Calculated properties

Task: estimate the TPSS result for Mo3Sb7 (Im-3m) (+1.5% uniaxial strain along [111], other dimensions held).
Answer: density of states within about 0.4 eV of the Fermi level 0.836 states/eV per atom

Q: What does r²SCAN+rVV10 give for ordered ReSe₀.₅Te₁.₅ (Imm2, #44)?
A: The density of states within about 0.4 eV of the Fermi level is 0.506 states/eV per atom.

Q: What does rVV10 give for Hf$_3$TaSe$_7$Te (P3m1, trigonal) (+3% uniaxial strain along [0001], other dimensions held)?
A: The density of states within about 0.4 eV of the Fermi level is 0.286 states/eV per atom, the energy relative to the unstrained cell is 2.811 meV/atom and the uniaxial stress, positive in tension is 1.075 GPa.

Q: What does vdW-DF-cx give for Ta$_3$VS$_{10}$ (P4mm, tetragonal) (at 3 GPa)?
A: The density of states within about 0.4 eV of the Fermi level is 0.494 states/eV per atom and the spin polarisation near the Fermi level is 6.97 %.

Task: estimate the PBEsol result for Bi$_3$TiAl$_2$O$_9$ (P4/mmm, tetragonal) (remark: doubtful).
Answer: density of states within about 0.4 eV of the Fermi level 0.181 states/eV per atom

Q: What does PBEsol give for NbWMo$_2$Ge$_8$ (Pmmm, orthorhombic)?
A: The density of states within about 0.4 eV of the Fermi level is 0.292 states/eV per atom.

Task: estimate the PBE+D3(BJ) result for Fe$_3$SeTe$_2$ (P4mm, tetragonal) (+3% uniaxial strain along [100], other dimensions held).
Answer: density of states within about 0.4 eV of the Fermi level 0.763 states/eV per atom, spin polarisation near the Fermi level 7.68 %, largest spin moment on one atom 2.053 μB, energy relative to the unstrained cell 5.724 meV/atom and uniaxial stress, positive in tension 3.108 GPa

Task: estimate the PBEsol result for Zr$_2$Ta$_5$C$_7$ (C2/m, monoclinic) (-0.8% uniaxial strain along [001]).
Answer: density of states within about 0.4 eV of the Fermi level 0.291 states/eV per atom, energy relative to the unstrained cell 1.315 meV/atom and uniaxial stress, positive in tension -4.615 GPa

Task: estimate the r2SCAN result for ordered Hf$_{0.125}$Zr$_{0.75}$Ti$_{0.125}$N (P2/m, monoclinic).
Answer: density of states within about 0.4 eV of the Fermi level 0.330 states/eV per atom

Q: What does vdW-DF2 give for TiHf$_2$NbO$_8$ (Cmm2, orthorhombic) (remark: doubtful)?
A: The density of states within about 0.4 eV of the Fermi level is 0.320 states/eV per atom and the spin polarisation near the Fermi level is 56.70 %.

Task: estimate the GFN1-xTB (tight binding) result for Mo$_3$VS$_8$ (Imm2, orthorhombic) (+1% uniaxial strain along [001]) (remark: doubtful: it relaxed to a cell whose proportions differ from the given one's by over 8%).
Answer: density of states within about 0.4 eV of the Fermi level 0.466 states/eV per atom, energy relative to the unstrained cell 0.651 meV/atom and uniaxial stress, positive in tension 1.156 GPa

Task: estimate the PBEsol result for W$_2$MoO$_9$ (P4/mmm, tetragonal) (at 10 GPa).
Answer: density of states within about 0.4 eV of the Fermi level 0.095 states/eV per atom